First-principles data

* monoclinic HfO2 in P21/c, P on Hf's site, net spin 1 μB at charge 0 and 0 μB at charge -1: r2SCAN (remark: one charge is never the lowest (negative U)) mass-weighted atomic displacement between the relaxed 0 and -1 charge states 2.10 amu^½ Å, max. atomic displacement, 0/-1 0.13 Å